DFT results

| compound | symmetry | method | result |
|---|---|---|---|
| BaCuIn2Ge | No. 107 | r2SCAN | maximum ρλ over the transport axes 51.4 ×10⁻¹⁶ Ω m² |
| Zr2CuBi3 | No. 115 | r2SCAN | DOS at E_F with SOC 0.72 per eV per atom |
| MnNi6Cu5 | No. 10 | r2SCAN | magnetization M 0.53 μB per atom |
| Sc3Ni2Si3 | Cmcm | r2SCAN | maximum ρλ over the transport axes 45.9 ×10⁻¹⁶ Ω m² |